DFT results

1. TaWS3Se, free-standing 2D crystal: r²SCAN+rVV10 density of electronic states g(E) within roughly 0.2 eV on either side of the Fermi level 0.443 states/eV per atom
2. α-tungsten disilicide: LDA density of electronic states g(E) within roughly 0.2 eV on either side of the Fermi level 0.081 states/eV per atom, shear modulus (VRH average) 204.8 GPa, isotropic Young's modulus in the Voigt–Reuss–Hill (VRH) scheme 479.8 GPa, energy relative to the P6222 phase -67.73 meV atom⁻¹; vs experimental value: shear modulus 204 GPa, Young's modulus 468 GPa
3. ordered CaCd0.5Zn0.5Se2 in No. 123: r²SCAN+D4 (remark: doubtful) density of electronic states g(E) within roughly 0.2 eV on either side of the Fermi level 0.069 states/eV per atom
4. Ag in Im-3m: LAK density of electronic states g(E) within roughly 0.2 eV on either side of the Fermi level 0.271 states/eV per atom, ⟨v_F⟩ 14.81 10⁵ m/s, elastic modulus C11 63.58 GPa, elastic modulus C12 70.32 GPa, elastic modulus C44 40.63 GPa
5. bcc sodium: r2SCAN density of electronic states g(E) within roughly 0.2 eV on either side of the Fermi level 0.442 states/eV per atom, ⟨v_F⟩ 11.21 10⁵ m/s
6. TaCr4CN4 in P3m1, on the lattice of TaNb4CN4: PBE density of electronic states g(E) within roughly 0.2 eV on either side of the Fermi level 0.620 states/eV per atom, spin polarisation in the vicinity of the Fermi level 5.67 %, largest on-site spin moment 2.734 μB
7. C15 HfW2: r2SCAN density of electronic states g(E) within roughly 0.2 eV on either side of the Fermi level 0.366 states/eV per atom
8. TiCr4C5 in No. 166: MS2 density of electronic states g(E) within roughly 0.2 eV on either side of the Fermi level 0.387 states/eV per atom, spin polarisation in the vicinity of the Fermi level 47.05 %, largest on-site spin moment 2.012 μB